Ca₂Pd₆Sb(0 0 1) slab (space group C2/m), 12.1 Å slab / DFT (PBEsol) / average DOS within approximately ±0.2 eV of the Fermi level 0.427 states/eV per atom
Mg₃Y₃Au₂Ga(101̄0) slab (space group P6̄2m), 13.1 Å slab / optB88-vdW / average DOS within approximately ±0.2 eV of the Fermi level 0.741 states/eV per atom
ZrCoGe (space group Pnma), (010) surface, 3.9 Å film / DFT (r2SCAN) / average DOS within approximately ±0.2 eV of the Fermi level 0.922 states/eV per atom
TaCo₅(1 0 0) slab (space group Cmmm), 7.1 Å slab / DFT (r2SCAN) / average DOS within approximately ±0.2 eV of the Fermi level 0.731 states/eV per atom / spin polarisation near the Fermi level -18.65 % / maximum site-projected spin moment 1.968 μB
TiW2Mn (space group F-43m), (110) surface, 10.8 Å film / BLYP / average DOS within approximately ±0.2 eV of the Fermi level 0.922 states/eV per atom / spin polarisation near the Fermi level 2.05 % / maximum site-projected spin moment 2.103 μB
Au2SnSb2 (space group R-3m) / DFT (PBEsol) / average DOS within approximately ±0.2 eV of the Fermi level 0.493 states/eV per atom / polycrystalline shear modulus in the Voigt-Reuss-Hill approximation 19.47 GPa / Hill Young's modulus EH 54.28 GPa / second-order elastic constant C11 117.1 GPa / second-order elastic constant C12 65.78 GPa / second-order elastic constant C13 76.65 GPa
ordered PdIn₀.₅Ga₀.₅(112̄0) slab (space group P6₃/mmc), 8.3 Å slab / rev-vdW-DF2 / average DOS within approximately ±0.2 eV of the Fermi level 0.416 states/eV per atom
MnGa₂S₄ (manganese thiogallate) (space group R3m), nanosheet, number of layers: 1 / rev-vdW-DF2 / average DOS within approximately ±0.2 eV of the Fermi level 0.326 states/eV per atom / spin polarisation near the Fermi level 1.82 % / maximum site-projected spin moment 3.769 μB
HfTaC₂(1 1 0) slab (space group P4/nmm), 11.3 Å slab / r2SCAN+SOC (remark: doubtful) / average DOS within approximately ±0.2 eV of the Fermi level 0.254 states/eV per atom
Sc3Se2S (space group Immm), (100) surface, 5.6 Å film / N12 / average DOS within approximately ±0.2 eV of the Fermi level 0.581 states/eV per atom
MgSc5Ir4 (space group P4/mmm), (101) surface, 12.3 Å film / DFT (PBEsol) / average DOS within approximately ±0.2 eV of the Fermi level 0.582 states/eV per atom
Nb₂CSe₂ (space group P3̄m1) / DFT (r2SCAN) / average DOS within approximately ±0.2 eV of the Fermi level 0.196 states/eV per atom